DFT results

1. ordered Sn₀.₆Si₀.₁Ge₀.₃ (space group Pm, No. 6): DFT (PBE) (remark: doubtful: it includes the strain energy of another functional's geometry) mixing enthalpy with respect to Cm Sn₃Ge₂ and Cm Sn₃Si₂ 1.850 meV per atom
2. ordered Sn₀.₆Si₀.₂Ge₀.₂ (space group Pm, No. 6): DFT (PBEsol) mixing enthalpy with respect to Cm Sn₃Ge₂ and Cm Sn₃Si₂ 2.577 meV per atom